Computed values

| compound | case | theory | remark | result |
|---|---|---|---|---|
| In-Ga-Zn oxide (amorphous, 2:3:1 metal atomic ratio) | O atom (bonded to 1 In, 2 Ga and 1 Zn; 3.39 Å from the defect) at an O vacancy holding one H (charge +1; as H on metal; the missing O was bonded to 1 In, 1 Ga and 1 Zn; nearest metals In at 1.7 Å, Zn at 2.1 Å, Ga at 2.4 Å, In at 3.2 Å and In at 3.4 Å) | LAK on r2SCAN geometries | such values missed their lab check; a learned potential made the glass; includes a lasting rearrangement of the glass | ¹⁷O C_Q 3.16 MHz |
| amorphous In-Ga oxide (In:Ga = 1:2) | O atom (bonded to 1 In and 2 Ga; 3.47 Å from the defect) at an O vacancy (charge +2; the missing O was bonded to 2 In and 1 Ga; nearest metals In at 2.1 Å, Ga at 2.2 Å, In at 2.5 Å, In at 2.9 Å and In at 3.1 Å) | LAK on r2SCAN geometries | such values missed their lab check; a learned potential made the glass; includes a lasting rearrangement of the glass | ¹⁷O C_Q 5.84 MHz |
| amorphous indium-gallium oxide (2:1 In:Ga) | O atom (bonded to 3 In and 1 Ga; 3.29 Å from the defect) at an O vacancy (charge +2; the missing O was bonded to 3 In and 1 Ga; nearest metals In at 2.4 Å, Ga at 2.5 Å, In at 2.5 Å, In at 2.6 Å and Ga at 3.3 Å) | LAK on r2SCAN geometries | such values missed their lab check; a learned potential made the glass; includes a lasting rearrangement of the glass | ¹⁷O C_Q 3.41 MHz |
| amorphous indium-gallium oxide (1:1 In:Ga) | O atom (bonded to 1 In and 2 Ga; 2.64 Å from the defect) at an O vacancy with one H 2.6 Å away (charge -1; as H on metal; the missing O was bonded to 2 In and 1 Ga; the metals nearest to the vacant site are Ga at 1.6 Å, In at 1.9 Å, In at 2.0 Å, Ga at 3.6 Å and In at 3.7 Å) | DFT-r2SCAN | such values missed their lab check; a learned potential made the glass; metals trap two of the electrons, and in HSE06 such forms are almost never as stable as charge +1 | ¹⁷O C_Q 3.22 MHz; EFG asymmetry parameter η 0.26 |
| amorphous indium-zinc oxide (5:1 In:Zn) | O atom (bonded to 4 In; 3.96 Å from the defect) at two interstitial H from a split H2 (charge 0; as one H on metal and a hydroxyl; the metals nearest to either H are In at 1.8 Å, Zn at 2.3 Å, In at 2.6 Å, In at 2.8 Å and In at 3.2 Å) | HSE06 on r2SCAN geometries | such values missed their lab check; a learned potential made the glass | ¹⁷O C_Q 2.02 MHz |
| In-Ga-Zn oxide (amorphous, 4:1:1 metal atomic ratio) | O atom (bonded to 2 In and 1 Ga; to 2 In and 2 Ga without the defect; 2.51 Å from the defect) at an O vacancy with one H 3.5 Å away (charge -1; as H on metal; the missing O was bonded to 2 In and 1 Ga; the metals nearest to the vacant site are In at 1.7 Å, In at 1.8 Å, In at 2.1 Å, In at 3.0 Å and In at 3.6 Å) | HSE06 on r2SCAN geometries | such values missed their lab check; a learned potential made the glass; it may ionize in a larger cell; metals trap two of the electrons, and in HSE06 such forms are almost never as stable as charge +1 | ¹⁷O C_Q 4.72 MHz |
| In-Ga-Zn oxide (amorphous, 10:1:1 metal atomic ratio) | O atom (bonded to 3 In and 1 Zn; 3.85 Å from the defect) at interstitial H (charge -1; as H on metal; nearest metals In at 1.7 Å, In at 2.0 Å, In at 3.1 Å, In at 3.5 Å and Ga at 3.7 Å) | LAK on r2SCAN geometries | such values missed their lab check; a learned potential made the glass; usually not the lowest form at this charge | ¹⁷O C_Q 1.84 MHz |
| amorphous gallium-zinc oxide (5:1 Ga:Zn) | O atom (bonded to 2 Ga and 2 Zn at 1.88 to 2.13 Å), no defects, quench #4 | r2SCAN with semicore states | such values missed their lab check; a learned potential made the glass; the sign means little, as η is near 1 | ¹⁷O C_Q 2.03 MHz |
| amorphous indium-gallium oxide (1:5 In:Ga) | O atom (bonded to 1 In and 3 Ga at 1.86 to 2.39 Å), no defects, quench #4 | LAK on r2SCAN geometries | such values missed their lab check; a learned potential made the glass | ¹⁷O C_Q 3.50 MHz |
| In-Ga-Zn oxide (amorphous, 3:1:1 metal atomic ratio) | O atom (bonded to 1 In, 1 Ga and 2 Zn at 1.97 to 2.14 Å), no defects, quench #7 | LAK on r2SCAN geometries | such values missed their lab check; a learned potential made the glass | ¹⁷O C_Q -1.75 MHz |
| amorphous gallium-zinc oxide (1:1 Ga:Zn) | O atom (bonded to 2 Ga and 1 Zn; 3.81 Å from the defect) at interstitial H (charge -1; as H on metal; nearest metals Zn at 1.7 Å, Zn at 1.7 Å, Ga at 2.6 Å, Ga at 3.0 Å and Zn at 3.4 Å) | LAK on r2SCAN geometries | such values missed their lab check; a learned potential made the glass; the structure isn't a minimum in HSE06; usually not the lowest form at this charge | ¹⁷O C_Q 5.27 MHz |
| In-Ga-Zn oxide (amorphous, 3:2:1 metal atomic ratio) | O atom (bonded to 3 In and 1 Zn; 1.65 Å from the defect) at interstitial H (charge +1; as a hydroxyl; nearest metals Ga at 2.4 Å, Zn at 2.4 Å, Zn at 2.6 Å, In at 2.6 Å and In at 2.7 Å) | HSE06 on r2SCAN geometries | such values missed their lab check; a learned potential made the glass | ¹⁷O C_Q 4.82 MHz |
| amorphous indium-zinc oxide (2:1 In:Zn) | O atom (bonded to 3 In; 3.89 Å from the defect) at an O vacancy holding one H (charge +1; as H on metal; the missing O was bonded to 3 In; nearest metals In at 2.0 Å, In at 2.3 Å, In at 3.4 Å, In at 3.6 Å and In at 3.8 Å) | HSE06 on r2SCAN geometries | such values missed their lab check; a learned potential made the glass | ¹⁷O C_Q 3.42 MHz |
| In-Ga-Zn oxide (amorphous, 2:1:3 metal atomic ratio) | O atom (bonded to 1 In, 1 Ga and 2 Zn; 3.11 Å from the defect) at interstitial H (charge -1; as H on metal; nearest metals Ga at 1.6 Å, In at 1.9 Å, Zn at 2.7 Å, Zn at 3.0 Å and Ga at 3.2 Å) | HSE06 on r2SCAN geometries | such values missed their lab check; a learned potential made the glass; usually not the lowest form at this charge | ¹⁷O C_Q 2.68 MHz |
| amorphous Ga2O3 | O atom (bonded to 3 Ga; 3.85 Å from the defect) at an O vacancy holding two H (charge 0; as two H on metals; the missing O was bonded to 3 Ga; nearest metals Ga at 1.8 Å, Ga at 1.9 Å, Ga at 2.0 Å, Ga at 2.8 Å and Ga at 3.2 Å) | HSE06 on r2SCAN geometries | such values missed their lab check; a learned potential made the glass | ¹⁷O C_Q 4.64 MHz |
| amorphous In-Ga oxide (In:Ga = 3:1) | O atom (bonded to 4 In at 2.03 to 2.28 Å), defect-free, quenched sample 7 | r2SCAN with semicore states | such values missed their lab check; a learned potential made the glass; the sign means little, as η is near 1 | ¹⁷O C_Q -1.45 MHz |
| amorphous In-Ga-Zn oxide (In:Ga:Zn = 1:4:1) | O atom (neighbours Ga at 1.80 Å (which has 4 O), Zn at 1.89 Å (4 O), In at 2.19 Å (6 O); 3.69 Å from the defect) at interstitial H (charge -1; as H on metal; nearest metals Zn at 1.7 Å, In at 1.8 Å, Ga at 2.8 Å, Ga at 2.9 Å and Ga at 3.4 Å) | HSE06 on r2SCAN geometries | such values missed their lab check; a learned potential made the glass; usually not the lowest form at this charge | ¹⁷O C_Q 6.01 MHz; EFG asymmetry parameter η 0.61 |
| amorphous gallium-zinc oxide (2:1 Ga:Zn) | O atom (bonded to 2 Ga and 1 Zn; to 3 Ga and 1 Zn without the defect; 2.61 Å from the defect) at an O vacancy holding one H (charge +1; as H on metal; the missing O was bonded to 2 Ga and 1 Zn; nearest metals Ga at 1.7 Å, Zn at 2.0 Å, Ga at 2.5 Å, Zn at 2.9 Å and Ga at 3.1 Å) | DFT-r2SCAN | such values missed their lab check; a learned potential made the glass; includes a lasting rearrangement of the glass | ¹⁷O C_Q 5.53 MHz; EFG asymmetry parameter η 0.29 |
| In-Ga-Zn oxide (amorphous, 1:2:1 metal atomic ratio) | O atom (bonded to 2 In and 1 Ga at 1.94 to 2.09 Å), no defects, quench #5 | r2SCAN with semicore states | such values missed their lab check; a learned potential made the glass | ¹⁷O C_Q 5.64 MHz |
| amorphous indium-zinc oxide (1:2 In:Zn) | O atom (bonded to 1 In and 3 Zn; 2.74 Å from the defect) at an O vacancy (charge +2; the missing O was bonded to 2 In and 2 Zn; nearest metals In at 2.2 Å, Zn at 2.2 Å, In at 2.3 Å, Zn at 2.8 Å and Zn at 3.4 Å) | LAK on r2SCAN geometries | such values missed their lab check; a learned potential made the glass; the sign means little, as η is near 1 | ¹⁷O C_Q 1.84 MHz |
| In-Ga-Zn oxide (amorphous, 1:3:6 metal atomic ratio) | O atom (bonded to 1 Ga and 2 Zn; 2.52 Å from the defect) at interstitial H (charge -1; as a hydroxyl; nearest metals Ga at 2.3 Å, Zn at 2.3 Å, Zn at 2.6 Å, Zn at 2.7 Å and Zn at 2.8 Å) | LAK on r2SCAN geometries | such values missed their lab check; a learned potential made the glass; metals trap two of the electrons, and in HSE06 such forms are almost never as stable as charge +1 | ¹⁷O C_Q 4.22 MHz |
| In-Ga-Zn oxide (amorphous, 1:1:2 metal atomic ratio) | O atom (bonded to 2 In and 2 Zn; 3.31 Å from the defect) at an O vacancy (charge +2; the missing O was bonded to 1 Ga and 3 Zn; nearest metals Zn at 1.7 Å, Zn at 2.4 Å, Ga at 2.4 Å, Zn at 3.0 Å and Ga at 3.3 Å) | LAK on r2SCAN geometries | such values missed their lab check; a learned potential made the glass; includes a lasting rearrangement of the glass; the sign means little, as η is near 1 | ¹⁷O C_Q -1.00 MHz |